| Formula | Symmetry | Theory | net magnetization [Bohr magnetons per atom] |
|---|---|---|---|
| Sr6NiPt | P-31c | r2SCAN | 0.01 |
| Li2Y2US6 | C2/m | r2SCAN | 0.00 |